The Re_{Mn} defect in scandium zirconium manganese antimonide Sc3Zr3MnSb2 in No. 189 (16.7% Re-doped) was studied in DFT-r2SCAN, where its density of states within about 0.4 eV of the Fermi level equals 0.849 states/eV per atom, its spin polarisation near the Fermi level equals 26.65 %, its net spin moment of the cell equals 12.87 μB and its largest spin moment on one atom equals 3.216 μB.
The (100) surface of MgLaPd2Al intermetallic in No. 129 (8.5 Å thick film) was studied in DFT-r2SCAN, where its surface energy equals 1.1 J/m².
Eu2 O2 S1 in No. 164 was studied in DFT-r2SCAN, where its density of states within about 0.2 eV of the Fermi level equals 0.638 states/eV per atom, its spin polarisation near the Fermi level equals 100 % and its largest spin moment on one atom equals 5.939 μB.
Within AM05, the neutral Vac_{Zn} defect (next to 1 Co, 1 Mg and 12 Zn) in MgCoZn11 intermetallic in No. 2 (26-site supercell) (remark: doubtful: a label or description may not fit the structure that was computed) is found to have a density of states within about 0.4 eV of the Fermi level of 0.338 states/eV per atom.
The Rh_{Ag} defect in L1₂-ordered Pt3Ag (sublattice concentration 1/8) was studied in DFT-HSE06, where its density of states within about 0.4 eV of the Fermi level equals 0.706 states/eV per atom.
Within DD-RSH-CAM, the Se_{Be} defect in orthorhombic BeSiN2 (25% Se-doped) is found to have a theoretical widest gap near the Fermi level of 3.505 eV and a theoretical gap between filled and empty levels of 3.505 eV.
Within DFT-PBEsol, a neutral Yb-on-Bi antisite in YbPdBi in F-43m (24-atom cell) is found to have a density of states within about 0.4 eV of the Fermi level of 6.130 states/eV per atom.
ScMo2In4 intermetallic in No. 139 was studied in DFT (LDA), where its formation energy equals 0.0 eV per atom.
The (11-20) surface of RuNi2Cu intermetallic in No. 187 (3.8 Å thick film) was studied in PBEsol+SOC, where its work function equals 4.6 eV.
The (110) surface of V5MoFe4 intermetallic in No. 123 (6.2 Å thick film) was studied in DFT-r2SCAN (remark: doubtful), where its mean distance to the nearest neighbour equals 2.510 Å, its distance between the film's outermost nuclei equals 4.406 Å and its shortest distance between two atoms equals 2.471 Å.
A sheet of AlPSe3 in R3 (2 layers) was studied in vdW-DF3-opt2 (remark: doubtful), where its ionization potential equals 4.5 eV.
Experimentally, Ga (Cmce) has a work function of 4.28 eV (clean surface in vacuum). The (110) surface of Ga in No. 63 (13.1 Å thick film) was studied in DFT (LDA), where its work function equals 4.2 eV.
Within r²SCAN+SOC, the neutral Vac_{Ti} defect (site 4 of 4) in titanium tungsten aluminum carbide Ti4WAl2C3 in No. 160 (40-atom cell, μ_i = μ_i(pure element)) (remark: doubtful: it includes the strain energy of another functional's geometry) is found to have a formation energy of 5.4 eV.
Within BEEF-vdW, the neutral Mn_{i} defect in titanium manganese telluride Ti2MnTe6 in No. 164 (36-site supercell) is found to have a density of states within about 0.4 eV of the Fermi level of 0.681 states/eV per atom, a spin polarisation near the Fermi level of -1.03 %, a net spin moment of the cell of 15.54 μB and a largest spin moment on one atom of 3.727 μB.
Within DFT (LDA), the manganese rhodium selenide Mn2RhSe4 in No. 1 is found to have a density of states within about 0.4 eV of the Fermi level of 0.526 states/eV per atom, a spin polarisation near the Fermi level of -20.37 % and a largest spin moment on one atom of 3.828 μB.
Within DFT-r2SCAN, the Hf_{Sc} defect in Sc4RuIr3 intermetallic in No. 139 (sublattice concentration 1/16) is found to have a lattice constant a of 4.530 Å, a lattice constant c of 12.86 Å, a mean distance from the doped site to its 8 nearest neighbours of 2.767 Å and a change in volume per atom of 0.353 %.
Within HSEsol, the (10-11) surface of magnesium zinc nitride MgZn2N2 in No. 164 (10.2 Å thick film) is found to have an ionization potential of 4.3 eV.
Br2 I2 Zr1 in No. 15 was studied in PET-OMat-S+D3(BJ) (machine-learned potential), where its formation energy equals -1.5 eV per atom.
Within DFT-r2SCAN, the neutral Sn_{i} defect in SrMgAlSn2 intermetallic in No. 119 (45-atom cell, μ_i = μ_i(pure element)) is found to have a formation energy of 1.9 eV.
A 2D form of CdCl2-type CoCl2 in No. 166 (3L) was studied in DFT-HSE06, where its net magnetic moment equals 1.0 μB per atom.
Within r²SCAN+D3(BJ)-ATM, the Cu_{Ca} defect in orthorhombic CaTiO3 (sublattice concentration 1/8) is found to have a net spin moment of the cell of 1 μB and a largest spin moment on one atom of 0.661 μB.
As2 Cd1 O7 Zn1 in No. 1 was studied in DFT-r2SCAN, where its mean electron effective mass equals 0.30 electron masses.
The Te_{S} defect (next to 2 Mo and 1 V) in zirconium molybdenum vanadium sulfide ZrMo2VS8 in No. 25 (sublattice concentration 1/16) was studied in optB88-vdW, where its density of states within about 0.4 eV of the Fermi level equals 0.570 states/eV per atom.
A (001)-oriented film of radium chromium sulfide RaCrS2 (slab thickness of about 9 Å, indexed in the ordered cell, S atoms nearest the surface replaced with Te) was studied in DFT-HSE06, where its net magnetic moment equals 1.0 μB per atom.
The Cd_{Tl} defect in lithium thallium selenide LiTlSe2 in No. 122 (sublattice concentration 1/8) was studied in DFT-r2SCAN, where its lattice constant a equals 5.966 Å, its lattice constant c equals 12.18 Å, its mean distance from the doped site to its 4 nearest neighbours equals 2.648 Å and its change in volume per atom equals -0.767 %.
The (11-20) surface of Cd1 Se2 Te1 Zn2 in No. 156 (4.2 Å thick film) was studied in r²SCAN+rVV10, where its electron affinity equals 3.3 eV.
Within DFT-HSE06, the neutral H_{i} defect in tin titanium fluoride SnTiF6 in No. 15 (48-site supercell) is found to have a theoretical widest gap near the Fermi level of 2.958 eV, a theoretical gap between filled and empty levels of 0.135 eV, a net spin moment of the cell of 1 μB and a largest spin moment on one atom of 0.392 μB.
Cd1 S2 Te2 Zn3 in No. 156 was studied in Stillinger-Weber (force field) (remark: without LO-TO splitting), where its highest zone-center phonon frequency equals 421 cm⁻¹.
The (110) surface of NbGa intermetallic in No. 141 (7.7 Å thick film) was studied in DFT-r2SCAN, where its mean distance to the nearest neighbour equals 2.536 Å, its distance between the film's outermost nuclei equals 6.561 Å and its shortest distance between two atoms equals 2.421 Å.
Within DFT-r2SCAN, a neutral Mo vacancy (site 1 of 2) in Mo2Ru3Co3 in Amm2 (32-atom cell) is found to have a density of states within about 0.4 eV of the Fermi level of 1.014 states/eV per atom.
Au2In3 intermetallic in No. 194 was studied in mBEEF, where its density of states within about 0.2 eV of the Fermi level equals 0.342 states/eV per atom.
Within DFT-r2SCAN, the neutral Ge_{i} defect in ordered Sn0.125Ge0.25Si0.625 in No. 156 (48-site supercell) is found to have a largest shift of a host atom of 2.659 Å.